Calculated properties

Q: What does PBEsol on r2SCAN+rVV10 geometries give for a (100) superlattice of rutile TiO2 and HfO2 (1 and 3 cation planes in turn, stress-free, space group P2, the ideal rutile cell's axes) (remark: this method missed its lab check)?
A: The optical dielectric constant along the a axis is 5.00, the relative permittivity at optical frequencies for E ∥ b is 5.04 and the high-frequency dielectric constant along c is 5.44.